Calculated properties

We ran DFT (PBEsol) on the (100) surface of Y2VAsO8 [I-4m2] (10.6 Å film) and found that its γ_surf is 0.59 J m-2.
When IrNi(001) [I4₁/amd, tetragonal] (9.3 Å thick film) is calculated with DFT (LDA) (remark: doubtful: it includes the strain energy of another functional's geometry), the γ_surf is 3.86 J m-2.
We ran DFT (r2SCAN) on Zn incorporated on the In sublattice (site 1 of 7) in As₃In₇P₄ [R3m, rhombohedral] (substitution level 1/21) and found that its length of lattice vector a is 4.219 Å, its c-axis lattice parameter is 72.33 Å, its average bond length at the dopant site (4 nearest neighbors) is 2.442 Å and its per-atom volume change ΔV/V0 is -1.247 %.
When a 2D sheet of gallium(II) selenide is calculated with PBE0@PBE, the electron affinity (EA) is 2.99 eV.
When Pb incorporated on the Sb sublattice in antimony tritelluride [Fdd2, orthorhombic] (substitution level 1/12) is calculated with optB88-vdW (remark: doubtful: it includes the strain energy of another functional's geometry), the substitution energy is -0.30 eV.
When Au substituting for Pt in L12 PtNi3 [Pm-3m] (1 in 8) is calculated with DFT (PBEsol), the substitution energy is 0.55 eV.
When Nb incorporated on the Mo sublattice in CuMo [P4/mmm, tetragonal] (substitution level 1/16) is calculated with DFT (LDA), the density of states within about 0.4 eV of the Fermi energy is 0.678 states/eV per atom.
We ran vdW-DF2 on C₂Ge₂SiSn₃ [Pm, monoclinic] (remark: doubtful: it includes the strain energy of another functional's geometry) and found that its excess enthalpy over a mechanical mixture of Pm Ge₅SiC₂ and Pm Sn₅SiC₂ is 39.91 meV/atom.
We ran vdW-DF-cx on a neutral Sn vacancy (site 4 of 4) in GeSi₇Sn₄ [Cm, monoclinic] (36-atom simulation cell) and found that its density of states within about 0.4 eV of the Fermi energy is 0.131 states/eV per atom.
When a neutral C interstitial in Sc2CoAl8 [P4/mmm] (33-atom cell, from the pure elements) is calculated with DFT (r2SCAN), the ΔEf is 0.76 eV.
We ran hybrid DFT (HSE06) on the (100) surface of Cs2PdI2Cl4 [I4/mmm] (12.1 Å film) and found that its electron affinity (EA) is 5.18 eV.
We ran hybrid DFT (HSE06) on a thin film exposing the (110) face of NZr₄ (approx. thickness 11 Å, Sn instead of the outermost Zr) and found that its density of states within about 0.2 eV of the Fermi energy is 0.268 states/eV per atom.